{"compound": "isolated Rh adatom on Pd(111)", "method": "transition-state theory on r²SCAN+rVV10 with PBEsol's prefactor", "remark": "this method missed its lab check on barriers; the slab's magnetism may be an artefact; only a scale, as the barrier is under 3 kT", "hop frequency per pathway in the easiest direction at 25 °C [s⁻¹]": 1.5e+11, "hop frequency per pathway in the easiest direction at 100 °C [s⁻¹]": 2.6e+11, "hop frequency per pathway in the easiest direction at 250 °C [s⁻¹]": 4.9e+11, "hop frequency per pathway in the easiest direction at 400 °C [s⁻¹]": 7e+11}
{"compound": "single Pb adatom on H-terminated Si(111) (one H per surface Si atom)", "method": "transition-state theory on HSE06//r²SCAN+rVV10 with r²SCAN+rVV10's prefactor", "remark": "the same calculation in r2SCAN+rVV10 missed its lab check on barriers; it has partly or wholly broken a bond of the surface; assumes that the spin changes freely along the path", "hop frequency per pathway in the easiest direction at 25 °C [s⁻¹]": 4.3, "hop frequency per pathway in the easiest direction at 100 °C [s⁻¹]": 1100, "hop frequency per pathway in the easiest direction at 250 °C [s⁻¹]": 620000, "hop frequency per pathway in the easiest direction at 400 °C [s⁻¹]": 2.1e+07}
{"compound": "isolated Pd adatom on Rh(111)", "method": "transition-state theory on RPBE with PBEsol's prefactor", "remark": "the same calculation in r2SCAN+rVV10 missed its lab check on barriers; only a scale, as the barrier is under 3 kT", "hop frequency per pathway in the easiest direction at 250 °C [s⁻¹]": 1.4e+11, "hop frequency per pathway in the easiest direction at 400 °C [s⁻¹]": 2.5e+11}
{"compound": "a single Sn adatom on Pt(100)", "method": "transition-state theory on RPBE with r²SCAN+rVV10's prefactor", "remark": "the same calculation in r2SCAN+rVV10 missed its lab check on barriers", "hop frequency per pathway in the easiest direction at 25 °C [s⁻¹]": 1.7, "hop frequency per pathway in the easiest direction at 100 °C [s⁻¹]": 490, "hop frequency per pathway in the easiest direction at 250 °C [s⁻¹]": 300000, "hop frequency per pathway in the easiest direction at 400 °C [s⁻¹]": 1.1e+07}